{"compound": "MgScAlO4", "space_group": "R3m", "method": "r2SCAN+rVV10", "volume [Å³/atom]": 10.7}
{"compound": "monoclinic Sr₂MnMoO₆", "method": "r2SCAN+U", "energy of formation [eV/atom]": -2.65}
{"compound": "monoclinic RbTaO₃", "method": "HSE06", "theoretical least direct gap [eV]": 5.26}
{"compound": "TaCu", "space_group": "P4/nmm", "method": "r2SCAN", "density [g/cm³]": 13.53, "cohesive energy [eV/atom]": 5.85, "states at Fermi level [per eV per atom]": 0.546}
{"compound": "Zr₃AlC(130) surface", "space_group": "Cmcm", "method": "r2SCAN", "work function [eV]": 3.75}
{"compound": "Nb₂InB", "space_group": "P6₃/mmc", "method": "r2SCAN+rVV10", "bulk modulus [GPa]": 157}
{"compound": "monoclinic Nb6C5", "space_group": "C2/m", "method": "r2SCAN", "energy of formation [eV/atom]": -0.65}
{"compound": "Ta₅Ni₄P₄", "space_group": "I4/m", "method": "r2SCAN", "net moment [μB/atom]": 0.00}
{"compound": "YBi7Ge8Te20", "space_group": "P3m1", "method": "r2SCAN+D4", "net moment [μB/atom]": 0.00}
{"compound": "Nb₃Te₄Se₂", "space_group": "C2/m", "system": "scheme: MBD-FI, parts: layers", "method": "HSE06+TS (on r2SCAN+rVV10's structures, with its gain from restacking)", "exfoliation energy in HSE06+TS [meV/Å²]": 35.29}
{"compound": "RbLa2Se3", "space_group": "P63/mmc", "method": "r2SCAN", "density [g/cm³]": 5.17, "energy above competing phases [meV/atom]": 20, "cohesive energy [eV/atom]": 4.83, "states at Fermi level [per eV per atom]": 0.32}
{"compound": "Sr₄SnN₄(011) surface", "space_group": "P-1", "method": "r2SCAN+rVV10", "surface energy [J/m2]": 1.00}